When Na6Ru3O10 (C2) is calculated with r²SCAN, the density is 4.47 g/cm³, the energy above competing phases is 36 meV/atom and the cohesive energy is 4.33 eV/atom.